First-principles data

Compound & Space group & Theory & Remark & Energy of mixing from SrAg2GeS3Se and SrCu2GeS3Se in the P1 structure [meV/atom] \\
\hline
SrCuAgGeS$_3$Se & No. 1 & AM05 & doubtful: it includes the strain energy of another functional's geometry & 6.605 \\